DFT results

[transition-state theory on r2SCAN+rVV10] methylated amorphous SiO2 (a model of SiOCH), with 2.8 Si-CH3 and 1.4 OH per nm², reaction Ru(tmm)(CO)3 → Ru(tmm)(CO)2* + CO (Ru(tmm)(CO)3 = tricarbonyl(trimethylenemethane)ruthenium) at a full inhibitor layer of butyl(dimethylamino)dimethylsilane (bound by SiMe2(nBu)(NMe2) + H* → SiC6H15* + C2H7N; 0.7 per nm²), 1.45 nm² cell, gas at 10 Pa (remark: not checked against measurements; from a constrained structure, not a true saddle; one patch of a glass that a learned potential made; the slab may have a lower form; with estimated vibrations): log10 of the site-normalised net rate (s⁻¹) at 150 °C, parallel reactions not considered = -18.7, log10 of the site-normalised net rate (s⁻¹) at 250 °C, parallel reactions not considered = -15.1, log10 of the site-normalised net rate (s⁻¹) at 350 °C, parallel reactions not considered = -12.7